- BN (F-43m), Ir on B's site: DFT-HSE06 closest iridium–nitrogen distance, charge state +2 1.82 angstrom, off-center displacement of Ir (charge state +2) 0.03 angstrom, closest iridium–nitrogen distance, charge state +1 1.85 angstrom, off-center displacement of Ir (charge state +1) 0.09 angstrom, closest iridium–nitrogen distance, charge state 0 1.88 angstrom, off-center displacement of Ir (charge state 0) 0.00 angstrom